Calculated properties

Q: What does HSE06 on r²SCAN geometries give for an O atom (bonded to 2 In, 1 Ga and 1 Zn; 2.79 Å from the defect) at an O vacancy (charge +2; the missing O was bonded to 3 In and 1 Zn; nearest metals In at 1.8 Å, Zn at 2.2 Å, In at 2.4 Å, In at 2.6 Å and Zn at 3.3 Å) in a-InGaZnO4 (cooling rate 270 K/ps) (remark: such values missed their lab check; a learned potential made the glass; includes a lasting rearrangement of the glass)?
A: The quadrupole coupling C_Q of ¹⁷O is 4.15 MHz.